DFT results

Formula	Case	Functional	Remark	Energy relative to the bulk rutile (P42/mnm) phase without strain [meV per cation]	Energy of the equally strained crystal that it was cut from relative to the bulk rutile (P42/mnm) phase without strain [meV per cation]
a free-standing (001) film of 6 cation layers cut from brookite (Pbca) TiO2	indexed on a 9.2 × 5.4 × 5.1 Å cell, at +2% biaxial strain, bare	PBEsol on r²SCAN+rVV10 geometries	not checked against measurements; these methods wrongly put other TiO2 phases below rutile	233.5	-18.9